[r²SCAN+rVV10 with HSE06 band edges] R-3m SnSb2Te4(0001) on Pm-3m SrTiO3(110): VBM of the film relative to the substrate = 2.17 eV, CBM of the film relative to the substrate = -0.946 eV
[HSE06 + SOC] In0.25Al0.1875Ga0.5625As/Al0.625Ga0.375As on GaAs(001): CBM of the second layer relative to the first layer = 0.343 eV, VBM of the first layer relative to the second layer = 0.348 eV, calculated bandgap of the first layer = 1.26 eV, calculated bandgap of the second layer = 1.95 eV
[r²SCAN+rVV10] TlSbTe2(0001) (R-3m) deposited on SiO2(100) (P4_32_12): d_min (film–substrate) = 2.27 angstrom
[r²SCAN with HSE06 band edges] ErSi/AlAs(110) metal-semiconductor junction (remark: this method failed a lab check: a barrier's change between two contacts on one III–V crystal; this method failed a lab check: a barrier's change between two nitrides or other such compounds on Si or Ge; 4f levels left out): n-type Schottky barrier height = 0.441 eV, p-type Schottky barrier height = 1.55 eV
[r²SCAN+rVV10] Pd(111) on YAlO3(001) (orthorhombic perovskite type): interface spacing = 1.95 angstrom
[r²SCAN+rVV10 with HSE06 band edges] C(0001) (P6_3/mmc) contact to In4Se3(010) (Pnnm) (remark: this method failed a lab check: a barrier's change between two metals on one substrate): n-type Schottky barrier height = 0.245 eV, p-type Schottky barrier height = 0.378 eV
[r²SCAN+rVV10] Gd3GaO6(110) (Cmc2_1) deposited on MgF2(101) (P4_2/mnm): work of interfacial separation = 0.730 J/m2, d_min (film–substrate) = 2.06 angstrom, potential step due to the interface dipole = -0.831 eV
[r²SCAN+rVV10] V6Cr5Co in #71: total magnetic moment per atom = 0.17 μB per atom
[r²SCAN+rVV10] Pt2Ge(10-10) (P-62m) deposited on ScVO4(101) (I4_1/amd) (remark: this method failed a lab check: work of separation): work of interfacial separation = 0.810 J/m2
[r²SCAN+rVV10] PaAs(100) (Fm-3m) deposited on BaO(100) (Fm-3m), fit 2 (remark: this method failed a lab check: work of separation): work of interfacial separation = 0.886 J/m2
[r²SCAN+rVV10 with HSE06 band edges] P-3m1 MgO2H2(0001) on Fd-3m Si(100): VBM of the film relative to the substrate = -1.01 eV, CBM of the film relative to the substrate = 4.41 eV
[r²SCAN+rVV10 with HSE06 band edges] BP(110) (F-43m) covered by Al4C3(0001) (R-3m), fit 3: VBM of the film relative to the substrate = 0.387 eV, CBM of the film relative to the substrate = 0.580 eV